First-principles data

Q: What does HSE06+D3 give for a 2D sheet of Po3Bi2 (untwisted bilayer, Po over a subsurface Po site of the other layer)?
A: The theoretical bandgap energy is 0.39 eV.

Task: estimate the HSEsol result for Fe2CoNi2Ir7 (Cmm2) (2 + 2 superlattice).
Answer: theoretical bandgap energy 0.00 eV

Task: estimate the WC result for CuNi3Ca2SiGe (P3m1, #156) (SL with (m, n) = (2, 2)).
Answer: theoretical bandgap energy 0.00 eV

Task: estimate the HSE06 hybrid DFT result for CdAgNaSeS (P3m1, #156) (SL with (m, n) = (2, 2)).
Answer: theoretical bandgap energy 0.66 eV

Q: What does HSE06 hybrid DFT give for Sb (I41/amd, #141)?
A: The theoretical bandgap energy is 0.00 eV.
When Sb (amorphous) is measured, the band gap is 0.1 eV.

Task: estimate the WC result for AgPd2Fe (P4/mmm, #123).
Answer: theoretical bandgap energy 0.00 eV

Q: What does HSE12s give for YNi2Ge2 (P4/nmm)?
A: The theoretical bandgap energy is 0.00 eV.

Task: estimate the HSE12 result for a 2D sheet of PbAt2.
Answer: theoretical bandgap energy 2.92 eV

Task: estimate the DFT (PBEsol) result for ordered Hg0.5Cd0.5S0.5Se0.5 (R3m, #160).
Answer: theoretical bandgap energy 0.00 eV

Task: estimate the PBEsol+DMFT result for ordered HfV2As0.5P0.5 (C2/m, #12) (SL with (m, n) = (2, 2)).
Answer: theoretical bandgap energy 0.00 eV

Q: What does WC give for a 2D sheet of Sc2Se3?
A: The theoretical bandgap energy is 1.41 eV.

Q: What does DFT (PBEsol) give for SrCaGe2O6 (Pmma) (2 + 2 superlattice)?
A: The theoretical bandgap energy is 0.53 eV.

Task: estimate the r2SCAN meta-GGA result for Gd2NiZn3 (Pmm2).
Answer: theoretical bandgap energy 0.00 eV

Q: What does HSE12+SOC give for ordered Ta0.5Nb0.5Pd (Pccm, #49) (SL with (m, n) = (2, 2))?
A: The theoretical bandgap energy is 0.00 eV.

Task: estimate the SCAN0 result for SrNa2Se2 (P-3m1, #164).
Answer: theoretical bandgap energy 4.30 eV

Q: What does MGGAC give for Zr2Co2Pd (Immm)?
A: The theoretical bandgap energy is 0.00 eV.